Crystal & Symmetry & Functional & Compression modulus [GPa] & measured \\
\hline
Pb3S2Se & C2/m & PET-MAD-S 1.6 (machine-learned potential) & 53 & - \\
ordered InP₀.₈Sb₀.₂ & I4̄m2 & PET-OMat-S (machine-learned potential) & 52 & - \\
ordered Cd₀.₂₅Hg₀.₇₅S & P4̄3m & DFT-PBEsol & 61 & - \\
W & - & LAK & 307 & bulk modulus 311 GPa (293 K) \\
SiGe & Fm-3m & GFN1-xTB (tight binding) & 110 & - \\
ZrTiPt2Si2 & Pmn21 & DFT-PBE & 186 & - \\
Sn₃S₂Se₄ & P3m1 & SevenNet-l3i5+D3(BJ) (machine-learned potential) & 30 & - \\
Ga₂InSb₃ & Imm2 & PET-MAD-S 1.6 (machine-learned potential) & 45 & - \\
ordered AlP₀.₄As₀.₆ & R3m & DFT-PBEsol & 78 & - \\
Bi₂SSeTe & R3m & PET-OMat-S+D3(BJ) (machine-learned potential) & 35 & - \\
ZrHfSr₂N₄ & C2/m & PET-OMAD-S (machine-learned potential) & 158 & - \\
InGaAl2Se6 & R3 & DFT (LDA) & 75 & - \\
TiWO₄ & I4̄m2 & DFT-PBE & 176 & - \\
CdI2-type MgI₂ & - & r²SCAN+D3(BJ) & 17 & - \\
MnFe2Co & P4mm & PET-OMat-S (machine-learned potential) & 132 & - \\
TiZrMoHfO₈ & P2 & PET-OMat-S (machine-learned potential) & 169 & - \\
ordered Sc₀.₅In₀.₅N & P2/m & DFT-PBEsol & 195 & - \\
Cd₃Zn₂MgO₆ & Cm & SevenNet-0 (machine-learned potential) & 107 & - \\
ordered NiGe₀.₅Si₀.₅ & Pmc2₁ & DFT-PBE & 149 & - \\
ordered Ga₀.₇₅Al₀.₂₅N & C2/m & SevenNet-l3i5 (machine-learned potential) & 222 & - \\
Na₂HF & P4/mmm & PW91 & 34 & - \\
TlLi₂NaTe₃ & P4/mmm & DFT (r2SCAN) & 27 & - \\
Ti₃ScN₄ & R3̄m & DFT-PBEsol & 278 & - \\
Rb₄ClF₃ & Pm3̄m & PBE+D3 & 20 & - \\